Calculated properties

fluorinated rutile GeO2(110) slab with 5.6 singly coordinated and 5.6 bridge-bonded F atoms per nm² of surface, surface O atom (bonded to 3 Ge; 1.8 Å below the surface's top heavy atom; one of 12 alike) by PBEsol ΔSCF on r2SCAN+rVV10 geometries (remark: its lab check passed, but had no case like this) -> O 1s core-electron binding energy (CEBE) relative to vacuum after calibration to a single measured line 539.22 eV, O 1s CLS relative to the substrate component 0.03 eV